First-principles data

We ran HSE06 on Tc on Si's site in 4H-SiC (P63mc) (4H polytype, charge 0, spin 1/2, on the quasi-cubic site of Si, about C1 symmetry, nucleus: Si with 4 C at 1.87 to 1.89 Å, 3.1 Å from the atom with the most spin) (remark: the isotropic part lacks core polarization) and found that its isotropic hyperfine constant a(²⁹Si) is -17.7 MHz and its anisotropic part b of the silicon-29 hyperfine interaction (where A∥ = a + 2b) is -1.86 MHz.